Calculated properties

According to PBE+D3(BJ), MoW2ReTe8 (space group #6) has a mean distance from W to its 8 nearest neighbours of 2.781 Å and a mean distance from Re to its 8 nearest neighbours of 2.769 Å. According to rVV10, W3ZrTe8 (space group #6) has a mean distance from W to its 8 nearest neighbours of 2.864 Å. According to DFT-PBEsol, WMo (space group P2/m) has a mean distance from W to its 8 nearest neighbours of 2.725 Å.